Simulation summary

r2SCAN+rVV10 and r2SCAN gives Ba₃Te₂Se in P-3m1 a frequency ω of the strongest infrared-active mode of 104 cm^-1, an absolute infrared intensity of the most intense band of 438 km/mol, a sum of infrared (IR) band intensities of 952 km/mol and a highest polar longitudinal optical phonon frequency of 154 cm^-1. r2SCAN+rVV10 and r2SCAN gives W₂Se₃S in P-6m2 a frequency ω of the strongest infrared-active mode of 250 cm^-1, an absolute infrared intensity of the most intense band of 30.9 km/mol, a sum of infrared (IR) band intensities of 52.1 km/mol and a highest polar longitudinal optical phonon frequency of 423 cm^-1. r²SCAN predicts that SrNH in Pnma has a frequency ω of the strongest infrared-active mode of 152 cm^-1, an absolute infrared intensity of the most intense band of 599 km/mol, a sum of infrared (IR) band intensities of 1710 km/mol and a highest polar longitudinal optical phonon frequency of 3307 cm^-1. r²SCAN gives lead magnesium tungstate in Pnma a frequency ω of the strongest infrared-active mode of 238 cm^-1, an absolute infrared intensity of the most intense band of 1727 km/mol, a sum of infrared (IR) band intensities of 10540 km/mol and a highest polar longitudinal optical phonon frequency of 867 cm^-1.